A free-standing 1.83 nm diameter [110] nanowire of RuAl in Pm-3m (84 atoms per repeat, as Al42Ru42) was studied in r²SCAN (remark: magnetic here, unlike the bulk, perhaps spuriously; functionals differ widely on its moments), where its largest local magnetic moment on any atom equals 1.57 μB, its lowest signed atom-resolved magnetic moment (positive along the largest moment) equals -1.57 μB and its signed sum of atomic magnetic moments in the 84-atom cell equals 0.00 μB.